rev-vdW-DF2 run on SnGeO2 (Cmc2_1, orthorhombic) finished: cell volume per atom = 16.5 Å³/atom